DFT results

crystal & case & functional & remark & I–Hf bond length [Å] & height z (z = 0 at the top heavy atom of the adsorbate-free surface) [Å] \\
\hline
amorphous SiO2 with 2.1 OSiMe3 and 2.1 OH per nm² & I atom (bonded to Hf; one of 4 alike) of intact adsorbed HfI4, coverage 0.69 per nm² & r2SCAN+rVV10 & one small patch, and a learned potential made the glass; the surface is metastable, as it has a lower form & 2.79 & 0.0 \\